DFT results

## Sn₂SrCs₂Se₃S (Cm)
DFT (LDA) results
remark: doubtful: it includes the strain energy of another functional's geometry
energy relative to the composition-weighted average of Cs₂SrSn₂Se₄ and Cs₂SrSn₂S₄ in their C2/m forms: 3.430 meV atom⁻¹